Q: What does DFT (PBE) give for MoRuN$_2$ in P6$_3$/mmc?
A: The computed E$_{gap}$ is 0.00 eV.

Task: estimate the B3PW91 result for zinc-blende InAs in F-43m (+2.4% biaxial strain in the (111) plane) (remark: doubtful: the step to a band edge, which was taken from another method's bands, may not hold here).
Answer: computed E$_{gap}$ 0.49 eV
In experiments on unstrained InAs (cubic, F-43m), the band gap is 0.36 eV (300 K).

Q: What does PBE+D2 give for YGa2N3 in P-3m1?
A: The computed E$_{gap}$ is 1.12 eV.

Task: estimate the rev-vdW-DF2 result for PdAuSn$_8$ in C222 (-2.25% equibiaxial strain in (001), other strain components zero).
Answer: computed E$_{gap}$ 0.00 eV

Q: What does DFT (PBEsol) give for Ge$_5$Sn$_7$ in Cm?
A: The computed E$_{gap}$ is 0.00 eV.

Q: What does HSE06@PBE give for ordered In$_{0.125}$Ga$_{0.125}$Al$_{0.75}$N in Pm?
A: The computed E$_{gap}$ is 3.77 eV.

Task: estimate the SCAN result for ordered In$_{0.4}$Al$_{0.6}$P in Imm2 (biaxially strained by +1% in the (100) plane).
Answer: computed E$_{gap}$ 1.51 eV

Q: What does DFT (PBE) give for ordered Hf$_{0.6}$Zr$_{0.4}$N in R$\bar{3}$m?
A: The computed E$_{gap}$ is 0.00 eV.

Q: What does DFT (PBEsol) give for LaAs in P6$_3$/mmc (starting prototype: NiAs)?
A: The computed E$_{gap}$ is 0.00 eV.

Task: estimate the DFT (PBE) result for KLaTi$_2$O$_6$ in Amm2 (+2% strain along [001], no Poisson relaxation).
Answer: computed E$_{gap}$ 2.27 eV

Q: What does PW91 give for PbSn$_3$S$_4$ in R$\bar{3}$m (at 4.5 gigapascals)?
A: The computed E$_{gap}$ is 0.00 eV.

Task: estimate the HSE06 hybrid DFT result for NbVO$_5$ in Cm.
Answer: computed E$_{gap}$ 3.16 eV